C4H4N8 (P2_1/c), pressure: 2 GPa; HSE06+D3(BJ); theoretical minimum vertical band gap 3.332 eV